DFT results

We ran LDA on the (001) surface plane of YS<sub>2</sub> (yttrium sulfide) (P2<sub>1</sub>/c) (15.4 Å thin film) and found that its E<sub>vac</sub> − E<sub>CBM</sub> is 4.4 eV.